Computed values

R-3m PtTe(0001) on R-3m YOF(0001) by r2SCAN+rVV10 with HSE06 band edges (remark: this method failed a lab check: a barrier's change between two metals on one substrate) -> φ_Bn 3.96 eV, φ_Bp 2.70 eV
HfSi2 on AlGaSb2(110) by r2SCAN with HSE06 band edges (remark: this method failed a lab check: a barrier's change between two contacts on one III–V crystal; this method failed a lab check: a barrier's change between two nitrides or other such compounds on Si or Ge) -> φ_Bn 0.39 eV, φ_Bp 0.45 eV
Nb3Se4(10-10) (P63/m)/SiO2(100) (P41212) Schottky contact by r2SCAN+rVV10 with HSE06 band edges (remark: this method failed a lab check: a barrier's change between two metals on one substrate) -> φ_Bn 3.04 eV, φ_Bp 4.51 eV
Li on ZnSe(110) by r2SCAN with HSE06 band edges (remark: this method failed a lab check: a barrier's change between two contacts on one III–V crystal; this method failed a lab check: a barrier's change between two nitrides or other such compounds on Si or Ge) -> φ_Bn -0.36 eV, φ_Bp 2.65 eV
YGe(111) (Cmcm)/Al2O3(100) (C2/m) Schottky contact by r2SCAN+rVV10 with HSE06 band edges (remark: this method failed a lab check: a barrier's change between two metals on one substrate) -> φ_Bn 2.13 eV, φ_Bp 4.50 eV
ZrPd3 on SiGe(110) by r2SCAN with HSE06 band edges (remark: this method failed its lab check) -> φ_Bn 0.73 eV, φ_Bp 0.30 eV
ErH2/AlGaSb2(110) Schottky contact by r2SCAN with HSE06 band edges (remark: this method failed its lab check; 4f levels left out) -> φ_Bn 0.25 eV, φ_Bp 0.60 eV
LiPd(10-10) (P-6m2)/Sb2Se3(100) (Pnma) Schottky contact by r2SCAN+rVV10 with HSE06 band edges (remark: this method failed a lab check: a barrier's change between two metals on one substrate) -> φ_Bn 0.61 eV, φ_Bp 0.73 eV
amorphous Hf0.8Si0.2O1.45N0.36 on SiGe by r2SCAN with hybrid band edges (remark: a learned potential made the glass; this method failed its lab check) -> conduction band offset (CBO, Hf0.8Si0.2O1.45N0.36 minus SiGe) 2.209 eV, valence band offset (VBO, barrier for holes from SiGe into Hf0.8Si0.2O1.45N0.36) 2.201 eV
YPd3(100) (Pm-3m)/Cs2S3(110) (Cmc21) Schottky contact by r2SCAN+rVV10 with HSE06 band edges (remark: this method failed a lab check: a barrier's change between two metals on one substrate) -> φ_Bn 1.70 eV, φ_Bp 0.71 eV
Ti(0001)/LaOBr(001) (matlockite type) interface by r2SCAN+rVV10 with HSE06 band edges -> φ_Bn 1.19 eV
Ti3Au/GaN(10-10) Schottky contact by r2SCAN with HSE06 band edges (remark: this method failed its lab check) -> φ_Bn 1.07 eV, φ_Bp 2.09 eV
ReSi/Si(110) Schottky contact, with segregated Ga by r2SCAN with HSE06 band edges (remark: this method failed its lab check) -> φ_Bn 0.60 eV, φ_Bp 0.52 eV
TiSi2(111) (Fddd)/MgSb2O6(100) (P42/mnm) Schottky contact by r2SCAN+rVV10 with HSE06 band edges (remark: this method failed a lab check: a barrier's change between two metals on one substrate) -> φ_Bn -0.24 eV, φ_Bp 3.51 eV
Fd-3m YNi2(110) on F-43m AlAs(110) by r2SCAN+rVV10 with HSE06 band edges (remark: this method failed a lab check: a barrier's change between two metals on one substrate) -> φ_Bn 1.07 eV, φ_Bp 0.91 eV
TaS3(10-1) (P21/m)/CdS(11-20) (P63mc) Schottky contact by r2SCAN+rVV10 with HSE06 band edges (remark: this method failed a lab check: a barrier's change between two metals on one substrate) -> φ_Bn 0.62 eV, φ_Bp 1.57 eV
InAlAs2–TiZrO4 interface by r2SCAN with hybrid band edges (remark: a learned potential made the glass; this method failed its lab check) -> conduction band offset (CBO, TiZrO4 minus InAlAs2) 0.778 eV, valence band offset (VBO, barrier for holes from InAlAs2 into TiZrO4) 2.897 eV
RhSn/4H-SiC(000-1) Schottky contact by r2SCAN with HSE06 band edges (remark: this method failed its lab check) -> φ_Bn 1.29 eV, φ_Bp 1.85 eV
W/ZnSe(001) Schottky contact by r2SCAN with HSE06 band edges (remark: this method failed a lab check: a barrier's change between two contacts on one III–V crystal; this method failed a lab check: a barrier's change between two nitrides or other such compounds on Si or Ge) -> φ_Bn 1.44 eV, φ_Bp 0.85 eV
TiN(001)/BeAl2O4(100) (olivine type) interface by r2SCAN+rVV10 with HSE06 band edges -> φ_Bn 4.52 eV
NiB/GaN(000-1) Schottky contact by r2SCAN with HSE06 band edges (remark: this method failed its lab check) -> φ_Bn 0.64 eV, φ_Bp 2.52 eV
TiGe2(111) (Fddd)/LaCuOSe(102) (P4/nmm) Schottky contact by r2SCAN+rVV10 with HSE06 band edges (remark: this method failed a lab check: a barrier's change between two metals on one substrate) -> φ_Bn 1.87 eV, φ_Bp 0.75 eV
HoTe(100) (Fm-3m)/GaAs(110) (F-43m) Schottky contact by r2SCAN+rVV10 with HSE06 band edges (remark: this method failed a lab check: a barrier's change between two metals on one substrate; 4f levels left out) -> φ_Bn 0.41 eV, φ_Bp 0.90 eV
TiC(100) (Fm-3m)/AlNbO4(001) (C2/m) Schottky contact by r2SCAN+rVV10 with HSE06 band edges (remark: this method failed a lab check: a barrier's change between two metals on one substrate) -> φ_Bn 1.45 eV, φ_Bp 3.67 eV
Ru(10-11)/1L WSSe (Se side down) by r2SCAN+rVV10 with HSE06 band edges (remark: this method failed a lab check: a barrier's change between two contacts, against spectra) -> φ_Bn 0.995 eV, φ_Bp 0.935 eV
Re(0001)/Hf-terminated SrHfO3(010) (orthorhombic perovskite type) interface by r2SCAN+rVV10 with HSE06 band edges -> φ_Bn 2.31 eV
Pm-3n V3Si(110) on R-3m RbTmS2(10-11) by r2SCAN+rVV10 with HSE06 band edges (remark: this method failed a lab check: a barrier's change between two metals on one substrate; 4f levels left out) -> φ_Bn 0.49 eV, φ_Bp 2.69 eV
TiSi(001)/Si(111) interface by r2SCAN (remark: an idealized interface; this method failed its lab check) -> electron Schottky barrier height 0.24 eV, φ_B,p 0.53 eV
Ti3C2Cl2/1L h-BN by r2SCAN+rVV10 with HSE06 band edges -> φ_Bn 3.494 eV, φ_Bp 2.126 eV
amorphous Nd1O1.09N0.27 on GaN by r2SCAN with hybrid band edges (remark: a learned potential made the glass; this method failed a lab check: barrier for electrons; 4f levels left out) -> conduction band offset (CBO, Nd1O1.09N0.27 minus GaN) 0.901 eV
TmAu(100) (Pm-3m)/ZnGeP2(100) (I-42d) Schottky contact by r2SCAN+rVV10 with HSE06 band edges (remark: this method failed a lab check: a barrier's change between two metals on one substrate; 4f levels left out) -> φ_Bn 1.02 eV, φ_Bp 0.85 eV
Y3Si5 on Si(111), with segregated Se by r2SCAN with HSE06 band edges (remark: this method failed its lab check) -> φ_Bn 0.15 eV, φ_Bp 0.96 eV